Calculated properties

PdPt$_3$Ge$_8$ (palladium platinum germanide) (Pm-3m) (fixed PdPt$_3$Sn$_8$ cell) was studied in DFT (PBEsol) (remark: doubtful), where its N(E) within ~0.4 eV of E$_F$ equals 0.497 states/eV per atom. Within HISS, LuCoGe$_3$ (lutetium cobalt germanide) (I4mm) is found to have a calculated bandgap energy of 0.00 eV. GaBN$_2$ (P-4m2) was studied in DFT (PBEsol), where its shear sound speed (polycrystalline) equals 5.752 km/s and its θ$_D$^el equals 933.8 K. Within MS-PBEl, Zr$_2$HfS$_2$Se$_4$ (P3m1) is found to have a direction-averaged hole mass m$_h$ (harmonic mean) of 0.285 m0. intermetallic Mn$_2$Co$_3$Au$_3$ (Pmmm) was studied in hybrid DFT (HSE06) (remark: doubtful: it relaxed to a cell whose proportions differ from the given one's by over 8%), where its N(E) within ~0.2 eV of E$_F$ equals 0.284 states/eV per atom, its degree of spin polarisation around E$_F$ equals -20.22 % and its maximum local spin moment equals 4.323 Bohr magnetons. ZrCrSb (zirconium chromium antimonide) (Pnma) (ε_[010] = -0.8%, uniaxial) was studied in r²SCAN+rVV10, where its maximum local spin moment equals 3.401 Bohr magnetons, its strain energy equals 0.453 meV per atom and its uniaxial stress σ (positive in tension) equals -0.947 GPa. Cs$_2$K$_2$HfS$_4$ (cesium potassium hafnium sulfide) (C222) was studied in hybrid DFT (HSE06) (remark: doubtful), where its direction-averaged hole mass m$_h$ (harmonic mean) equals 6.328 m0. Within PET-OMAD-S (machine-learned potential), intermetallic TiCu$_2$Ga$_5$ (I4/mmm) (+1% biaxial strain parallel to (001)) is found to have a volume per atom of 14.2 Å^3/atom. intermetallic AuNi$_4$Cu$_4$In$_3$ (P3m1) (at a pressure of 3 GPa) was studied in DFT-LDA, where its N(E) within ~0.4 eV of E$_F$ equals 0.480 states/eV per atom. ZnV2O6 (C2) was studied in DFT (PBEsol) (remark: doubtful: the cell's symmetry or starting geometry may have kept it from a lower structure), where its lattice parameter a equals 9.797 angstrom, its unit-cell edge length b equals 3.614 angstrom, its c lattice constant equals 6.724 angstrom, its crystal density equals 3.699 g/cm^3, its ⟨d$_{NN}$⟩ equals 1.734 angstrom and its conventional unit cell angle β equals 96.82 degrees. In experiments on it, the density is 4350 kg/m³. InGaTeS (Cm) (Cm order with 50% unlike pairs) was studied in r²SCAN+D3(BJ), where its electron effective mass m* equals 0.20 m0. Within PET-OMat-S (machine-learned potential), intermetallic Nb$_5$Ni (P4/mmm) is found to have a minimum optical phonon frequency ω$_{min}$ at the Γ point (imaginary modes negative) of 58.91 1/cm.